First-principles data

We ran B2GP-PLYP-D3(BJ)//ωB97X-D3(BJ) on gaseous TaHCl2 (name: dichlorohydridotantalum) (remark: not checked against measurements; a ground state's spin is unsure) and found that its adiabatic electron affinity is 1.01 eV and its anion vertical detachment energy is 1.41 eV.
We ran DFT (PBEsol) on a rutile cell of 8 TiO2 formula units with substitution of 1 La for Ti and 1 Cl for O (Imm2 symmetry, lowest in energy of the configurations tested, zero-stress cell, axes as in ideal rutile (a ≤ b), single domain at constant strain and 0 K) (remark: the same calculation in r2SCAN+rVV10 missed its lab check; a very soft mode makes the permittivity uncertain along one axis; the cell is polar, so this may be a frozen ferroelectric's response; undoped rutile TiO2 comes out much too soft) and found that its lowest principal static permittivity is 16.5, its middle principal static permittivity is 39.5 and its highest principal static permittivity is 113.
When substitutional In at the Al site 2.1 Å below the Al/Co-terminated CoAl(110) surface is calculated with r2SCAN+rVV10 on rescaled rev-vdW-DF2 geometries (remark: the same calculation in rev-vdW-DF2 missed its lab check on pure metals; the slab may have a lower magnetic state; run without spin, though it may be magnetic), the substitution energy (In taken from gaseous InH3 minus 3/2 H2, Al returned to solid Al) is 0.23 eV and the segregation energy (from the like site 4.1 Å deep, negative if this site is favored) is -0.03 eV.
We ran r2SCAN ΔSCF on an O-site vacancy (VO) in rutile GeO2 (charge 0, atom: Ge with 5 O at 1.90 to 1.94 Å, 1.8 Å from the defect) (remark: such values missed their lab check) and found that its core-level Ge 2p binding-energy shift (relative to the perfect crystal) is -0.84 eV, its initial-state part of the Ge 2p shift (relative to the perfect crystal) is -0.23 eV and its final-state (screening) part of the Ge 2p shift (relative to the perfect crystal) is -0.61 eV.
We ran PBE0-D3(BJ) on the gas-phase reaction ZrH4 + NH3 → ZrH3(NH2) + H2 (remark: not checked against measurements; the reactants first form a complex; the barrier from the reactants' complex may be much higher) and found that its activation enthalpy at 298 K (one step, from separated reactants) is -38.5 kJ/mol and its activation entropy at 298 K and 1 bar (one step, from separated reactants) is -120 J/(mol K).
We ran CCSD(T)//ωB97X-D3(BJ) on the gas-phase dissociative ionization e⁻ + SiMe2(NCO) → SiMe2⁺ + NCO + 2 e⁻ (remark: not checked against measurements) and found that its thermochemical threshold energy at 0 K is 11.90 eV.
We ran DFT (PBEsol) on Ag at the Σ19 (331)[1-10] symmetric tilt grain boundary in fcc Cu (segregant areal density 0.9 nm^-2) (remark: the same calculation in r2SCAN missed its lab check) and found that its segregation energy from its most stable site in bulk Cu (negative if bound) (most stable site) is -0.31 eV.
When a surface Si atom (bonded to 3 Co, and to N of the adsorbate; level with the adsorbate-free surface's top heavy atom) beside intact adsorbed NMe3 on bare CoSi2(111), ending in a Si-Co-Si trilayer (coverage 0.91 per nm²) is calculated with RPBE ΔSCF on r2SCAN+rVV10 geometries (remark: its lab check passed, but had no case like this), the core-level Si 2p3/2 binding energy (from the Fermi level, calibrated to one measured line) is 99.46 eV and the core-level Si 2p3/2 binding-energy shift (relative to the substrate's own line) is -0.03 eV.
When the reaction Nb(CH3)3Cl* → Nb(CH3)3* + Cl* on Si-terminated NbSi2(10-12) is calculated with harmonic transition-state theory on RPBE//rev-vdW-DF2 (remark: the barrier may be far too high, as the path may not begin at the reactant's lowest pose), the log10 of the forward rate constant in s⁻¹ (200 °C) is 6.4, the log10 of the forward rate constant in s⁻¹ (300 °C) is 7.4 and the log10 of the forward rate constant in s⁻¹ (400 °C) is 8.2.
When the gas-phase reaction B(CF3)Cl2 → B(CF3)Cl + Cl is calculated with CCSD(T)//PBE0-D3(BJ) (remark: not checked against measurements), the bond dissociation enthalpy at 298 K is 504.2 kJ/mol.
We ran r2SCAN+rVV10 on a surface O atom (bonded to H and Hf, and to Al of the adsorbate; donating an H bond to O; 0.1 Å below the adsorbate-free surface's top heavy atom) beside intact adsorbed AlMe3 on amorphous HfO2 bearing 6.7 OH groups per square nanometer (coverage = 0.84/nm2) (remark: one small patch, and a learned potential made the glass; a bond of the surface opens) and found that its bond length O-H is 1.01 Å, its bond length O-Hf is 2.07 Å, its bond length O-Al (to the adsorbate) is 1.81 Å and its hydrogen-bond length from H to its acceptor (donated to O) is 1.54 Å.
We ran scalar-relativistic r2SCAN on a free pair of neutral sulfur and rhenium atoms (most stable electronic state found, E = 0 for the dissociated atoms) (remark: not checked against measurements; lacks spin-orbit coupling, which matters here) and found that its interaction energy (1 Å apart) is 124.7 eV, its interaction energy (1.1 Å apart) is 77.72 eV, its interaction energy (1.2 Å apart) is 48.72 eV, its interaction energy (1.3 Å apart) is 28.93 eV, its interaction energy (1.4 Å apart) is 16.20 eV and its interaction energy (1.5 Å apart) is 8.006 eV.
We ran DFT (r2SCAN) on a Re dopant on an In site (ReIn) in bixbyite In2O3 in Ia-3 (Wyckoff position 24d, coordinated by 6 O at an average distance of 2.19 Å) and found that its Bader charge of the Re atom (defect charge +4) is 3.05 e, its Bader charge of the Re atom (defect charge +3) is 2.82 e and its Bader charge of the Re atom (defect charge +2) is 2.55 e.
When one He atom in SiCO glass without hydrogen (carbon content 9 at.%, represented by Si42C10O64) (at the migration bottleneck of one glass model, inside a ring with 7 Si and 7 O members, centred 2.3 Å from the nearest atom before gas insertion, tightest contact 2.38 Å from guest He to host O) is calculated with r2SCAN+rVV10 (remark: not checked against measurements; the glass is a bond-switching model), the barrier to permeation (highest point of the easiest path through the glass, relative to the free gas) is 0.14 eV, the barrier to diffusion (highest point of the easiest path through the glass, relative to the lowest site) is 0.17 eV and the zero-point correction to the barrier to permeation is 0.04 eV.
When a Zn atom (bonded to 5 O; 3.46 Å from the defect) at interstitial H (charge -1; as H on metal; nearest metals Zn at 1.7 Å, Zn at 1.8 Å, Zn at 2.5 Å, Zn at 2.6 Å and Zn at 3.0 Å) in a-InZnO (In:Zn = 1:3) is calculated with HSE06 on r2SCAN geometries (remark: such values missed their lab check; a learned potential made the glass; usually not the lowest form at this charge; includes a lasting rearrangement of the glass), the quadrupole coupling C_Q of ⁶⁷Zn is 28.9 MHz.
We ran r2SCAN ΔSCF on r2SCAN+rVV10 geometries on a C atom (bonded to 3 H and N; one of 2 alike) of intact adsorbed SiMe3(NMe2) on clean Ru(0001) (coverage = 0.99/nm2) (remark: not checked against measurements) and found that its core-level C 1s binding-energy shift (relative to C bonded to 3 H and N in gaseous SiMe3(NMe2), after adding the adsorbate-free surface's work function) is -0.57 eV, its initial-state part of the C 1s shift (relative to C bonded to 3 H and N in gaseous SiMe3(NMe2), after adding the adsorbate-free surface's work function) is 2.08 eV and its final-state (screening) part of the C 1s shift (relative to C bonded to 3 H and N in gaseous SiMe3(NMe2), after adding the adsorbate-free surface's work function) is -2.65 eV.
We ran ωB97M-V//r2SCAN+rVV10 on Si3H8 adsorbed on amorphous SiO2 surface bearing 4.1 OH groups per nm² (1.45 nm² supercell) (remark: not checked against measurements; one patch of a glass that a learned potential made; the slab has a lower form) and found that its molecular adsorption energy (negative if bound) is -0.73 eV.
We ran r2SCAN+rVV10 on monoclinic ZrO2 (P21/c) with La on 6.25% of its metal sites, 1.56% of its O sites vacant as charge compensation and an extra 1.56% vacant without it (cell and ions relaxed to zero stress, single Zr30La2O62 SQS cell) (remark: the gap is narrow, which makes responses unsure) and found that its mean Born effective charge of La is 4.03 e, its mean Born effective charge of Zr is 5.25 e and its mean Born effective charge of O is -2.67 e.
We ran rev-vdW-DF2//r2SCAN+rVV10 on SiH2 on the hydroxylated (-111) facet of monoclinic-phase ZrO2 bearing 4.5 bridging OH nm⁻² (intact molecule, surface coverage 0.75 nm^-2) (remark: not checked against measurements; a bond of the surface opens) and found that its adsorption energy (negative if bound) is -2.45 eV.
When Si-Si bond cleavage in Si(OH)3-SiH3 (a cluster model of silicon) by F⁻ in aqueous solution (1 M etchant, 6 more waters treated explicitly, associative channel) is calculated with ωB97M-V/C-PCM//B3LYP-D4 (remark: this method missed its lab check; the change with temperature is unreliable), the log10 of the Eyring rate per bond in s⁻¹ (80 °C, 1 mol/L of etchant) is 6.2.
We ran CCSD(T)//ωB97X-D3(BJ) on dissociative attachment (e + OsI → Os⁻ + I, gas phase) (remark: not checked against measurements) and found that its thermochemical threshold energy at 0 K is 1.29 eV.
We ran DFT (LDA) on GaN (wurtzite), Ca content 8.33% and Ta content 4.17% of cation sites (cell and ions relaxed to zero stress, single Ga42Ca4Ta2N48 SQS cell) (remark: not checked against measurements) and found that its lattice constant a is 3.213 Å and its lattice constant c is 5.183 Å.
We ran DFT (r2SCAN) on an In atom (neighbours O at 2.11, 2.20, 2.22, 2.25 and 2.32 Å; H at 1.89 Å; nearest metal In at 3.12 Å; 1.89 Å from the defect) at an O vacancy holding two H (charge +2; as one H on metal and a hydroxyl; the missing O was bonded to 3 In and 1 Zn; nearest metals In at 2.0 Å, In at 2.5 Å, In at 2.6 Å, Zn at 2.6 Å and In at 3.6 Å) in amorphous In-Ga-Zn oxide (In:Ga:Zn = 5:1:3) (remark: not checked against measurements; a learned potential made the glass; without the cell's charged background, about 0.2 eV higher per unit of positive charge; with the core hole its sign may differ) and found that its initial-state In 1s binding-energy shift (relative to its element's mean in the defect-free film) is 0.22 eV and its initial-state In 1s binding-energy shift (relative to the same atom without the defect) is 0.30 eV.
When the ligand transfer F* + SiBr4 → Br* + SiFBr3, which hands Br to a top Zn atom (originally bonded to 4 F and 1 O) on fluorinated ZnO(10-10) in the wurtzite structure, 11.9×10¹⁴ F/cm² (1.34 nm² surface cell) is calculated with ωB97M-V//r2SCAN+rVV10 (remark: not checked against measurements; the surface is metastable, as it has a lower form), the adsorption energy before reaction (negative if bound) is -0.60 eV, the reaction energy (from the separated reactants to the separated products) is -1.24 eV, the reaction energy (from the separated reactants to the adsorbed products, before desorption) is -1.79 eV and the desorption energy of the gaseous product is 0.55 eV.
We ran r2SCAN+rVV10 on a P4mm BaTiO3(001) slab between two RuO2-terminated SrRuO3(001) electrodes held at the same potential (9 cation planes thick, ending in BaO, cubic perovskite SrRuO3 strained to fit the film, abrupt single-domain model, polarity named as it started, at the interface that the polarization points toward) (remark: not checked against measurements; the film lost most of its polarization as it relaxed) and found that its distance from the film's outermost cations to the electrode's first plane is 2.02 Å, its buckling of the electrode's first plane is 0.06 Å, its Bader charge of the nearer half of the electrode is -1.44 e/nm², its mean Bader charge of the film's outermost O is -1.19 e and its greatest height of the film's O beyond its outermost cations is -0.04 Å.
When Ga8Ir3Lu3 in Immm (crystal structure from r²SCAN, cell edges a, b, c in order of increasing length) is calculated with PBEsol + Boltzmann transport with a constant mean free path (remark: the same calculation in r2SCAN missed its lab check; the mean Hall coefficient's sign depends on the scattering that is assumed; so anisotropic that a polycrystal's value can lie far from the mean), the ordinary weak-field Hall coefficient at 295 K (negative if electron-like) (field along a) is -2.69 ×10⁻¹⁰ m³/C, the ordinary weak-field Hall coefficient at 295 K (negative if electron-like) (field along b) is 3.40 ×10⁻¹⁰ m³/C, the ordinary weak-field Hall coefficient at 295 K (negative if electron-like) (field along c) is 1.15 ×10⁻¹⁰ m³/C and the ordinary weak-field Hall coefficient at 295 K (negative if electron-like) (averaged over directions) is 0.619 ×10⁻¹⁰ m³/C.
We ran ωB97M-V//PBE0-D3(BJ) on gaseous W(CO)5(NH3) and found that its ground-state spin multiplicity is 1.
We ran r2SCAN+rVV10 on a single Ru adatom on Ta(110) with Ag in a quarter of its top layer (remark: the added element's arrangement is assumed) and found that its distance to the nearest Ta atom (at the easiest hop's saddle) is 2.26 Å, its height above the clean surface's outermost atom (at the easiest hop's saddle) is 1.72 Å, its Bader charge (at the easiest hop's saddle) is -0.66 e and its magnitude of its Hirshfeld spin moment (at the easiest hop's saddle) is 0.00 μB.
When perovskite CaTiO3 with 2 Y for Ca and 1 Ca vacancy in 8 formula units (lowest arrangement found, stress-free, space group Pm, pseudocubic axes a ≤ b ≤ c) is calculated with r2SCAN+rVV10 (remark: not checked against measurements; the perovskite cell's tilts and polarity may come from its cation order; the cell is polar, so this may be a frozen ferroelectric's response; includes local shifts around the defects), the ionic polarization from formal charges is 19.3 μC/cm².
We ran DFT (r2SCAN) on substitutional H (H_Si) in the off-centre configuration in RhSi in Pnma and found that its relaxation volume (192-site supercell) is -4.0 Å³, its distance from the defect atom to the nearest Rh atom is 1.79 Å, its displacement of the H defect atom from the center of its site is 1.09 Å and its Bader charge of the H defect atom is -0.19 e.
When the step BCl* + H* → HCl* + B* on the (321) facet of Mo is calculated with rev-vdW-DF2 (remark: this method missed its lab check; only an estimate, as no saddle converged), the activation barrier from the separately adsorbed reactants is 2.96 eV.
We ran r2SCAN+rVV10 on the reaction O(surface) + 1/2 S2(g) → S(surface) + 1/2 O2(g) on pristine a-InGaZnO4 after substitution of S for 1.7 O/nm² (1.16 nm² surface cell) (remark: not checked against measurements; one patch of a glass that a learned potential made) and found that its mean reaction energy (from zero up to this coverage) is 0.28 eV.